Calculated properties

H interstitial in amorphous Ga-Zn-O (Ga:Zn = 5:1), per-site values, averaged by HSE06 (relaxed in HSE06) (remark: a learned potential made the glass; probably too shallow; leaves out levels buried in the valence band, so may be too shallow) → occupied Kohn-Sham level of H relative to the CBM, charge state -1 -2.79 eV
H interstitial in amorphous In-Ga-O (In:Ga = 1:5), site-averaged (6 sites), 2 Ga around each site by DFT-HSE06 (remark: a learned potential made the glass; probably too shallow; leaves out levels buried in the valence band) → occupied Kohn-Sham level of H relative to the CBM, charge state -1 -2.59 eV
H interstitial in amorphous In-Zn-O (In:Zn = 1:3), per-site values, averaged by DD-PBE0 (remark: a learned potential made the glass; leaves out levels buried in the valence band, so may be too shallow; some of its traps are shallow in r2SCAN, and may ionise in a larger cell) → occupied Kohn-Sham level of H relative to the CBM, charge state -1 -2.27 eV
hydrogen interstitial in low-density a-InGaZnO4 with a density of 5.24 g cm⁻³, site-averaged (5 sites), 2 Zn around each site by DFT-HSE06 (remark: a learned potential made the glass; probably too shallow; leaves out levels buried in the valence band) → occupied Kohn-Sham level of H relative to the CBM, charge state -1 -2.03 eV
interstitial H in amorphous In-Ga oxide (In:Ga = 1:2), mean over sites by DFT-HSE06 (remark: a learned potential made the glass; probably too shallow; leaves out levels buried in the valence band, so may be too shallow) → occupied Kohn-Sham level of H relative to the CBM, charge state -1 -2.43 eV
interstitial H in amorphous In-Zn oxide (In:Zn = 1:5), mean over 9 sites with 2 Zn around the site by DFT-HSE06 (remark: a learned potential made the glass; probably too shallow; leaves out levels buried in the valence band) → occupied Kohn-Sham level of H relative to the CBM, charge state -1 -1.61 eV
hydrogen interstitial (H_i) in a-In-Ga-Zn-O with In:Ga:Zn = 1:3:2, mean over 7 sites with 1 In and 1 Zn nearby by DFT-HSE06 (remark: a learned potential made the glass; probably too shallow; leaves out levels buried in the valence band) → occupied Kohn-Sham level of H relative to the CBM, charge state -1 -2.33 eV